Simulation summary

[DD-RSH-CAM] tetragonal magnesium fluoride, C(F) center (remark: this charge state isn't settled): nearest-neighbour distance dNN of C (neighbour: Mg), charge 0 = 2.18 angstrom, displacement of C from the lattice site in charge state 0 = 0.07 angstrom, nearest-neighbour distance dNN of C (neighbour: Mg), charge -1 = 2.03 angstrom, displacement of C from the lattice site in charge state -1 = 0.14 angstrom, nearest-neighbour distance dNN of C (neighbour: Mg), charge -2 = 2.04 angstrom, displacement of C from the lattice site in charge state -2 = 0.53 angstrom